Computed values

We ran r²SCAN+rVV10 on In6Ga3Br14 (P3, no. 143) and found that its volume is 32.6 Å³/atom.

When MgTaOsAl (F-43m, no. 216) is calculated with DFT (r2SCAN), the volume is 15.5 Å³/atom.

When Y2Co4InGe3 (P-4m2, no. 115) is calculated with DFT (r2SCAN), the electrons per atom (filled shells, Y 4d) is 2.1, the band centre from the Fermi level (filled shells, Y 4d) is -2.56 eV, the electrons per atom (filled shells, Co 3d) is 7.9, the band centre from the Fermi level (filled shells, Co 3d) is -1.83 eV, the electrons per atom (filled shells, In 5s) is 1.1 and the band centre from the Fermi level (filled shells, In 5s) is -6.33 eV.

When La2Pt3CuSb4 (P-4m2) is calculated with DFT (r2SCAN), the electrons per atom (filled shells, La 5d) is 2.2, the band centre from the Fermi level (filled shells, La 5d) is -2.77 eV, the electrons per atom (filled shells, La 4f) is 0.2, the band centre from the Fermi level (filled shells, La 4f) is -1.77 eV, the electrons per atom (filled shells, Pt 5d) is 9.1 and the band centre from the Fermi level (filled shells, Pt 5d) is -3.97 eV.

When NaPbRhF6 (P42nm, no. 102) is calculated with DFT (r2SCAN), the field gradient Vzz (Rh) is 2.20 ×10²¹ V/m² and the field gradient's asymmetry (Rh) is 0.09.

We ran r²SCAN+rVV10 on IBr (Cmcm) and found that its volume is 36.5 Å³/atom.

When MoNi2Pt (Pnma, no. 62) is calculated with DFT (r2SCAN), the mean Bader charge (Mo) is 1.00 e, the mean Bader charge (Ni) is -0.05 e and the mean Bader charge (Pt) is -0.89 e.

We ran DFT (r2SCAN) on Ca3BN3 (P4/mmm, no. 123) and found that its electrons per atom (filled shells, B 2p) is 1.5, its band centre from the valence band top (filled shells, B 2p) is -5.21 eV, its electrons per atom (filled shells, N 2p) is 4.6 and its band centre from the valence band top (filled shells, N 2p) is -3.19 eV.

When Ba2Cu2NpS5 (C2/m, no. 12) is calculated with DFT (r2SCAN), the mean Bader basin volume (Ba) is 25.9 Å³, the mean Bader basin volume (Cu) is 13.4 Å³, the mean Bader basin volume (Np) is 18.9 Å³ and the mean Bader basin volume (S) is 27.2 Å³.

We ran DFT (r2SCAN) on SrPmAl3O7 (Cmm2, no. 35) and found that its formation energy is -3.43 eV/atom.

We ran DFT (r2SCAN) on Nb6Mo5Ge (Immm, no. 71) and found that its plasma frequency is 3.99 eV, its rms Fermi velocity is 4.37 ×10⁵ m/s, its resistivity times mean free path is 14.5 ×10⁻¹⁶ Ω m², its lowest plasma frequency is 3.71 eV, its highest plasma frequency is 4.39 eV and its resistivity times mean free path along best axis is 11.8 ×10⁻¹⁶ Ω m².

We ran DFT (r2SCAN) on Sr2Pt4BiSb3 (P-4m2, no. 115) and found that its states at the Fermi level is 0.39 per eV per atom.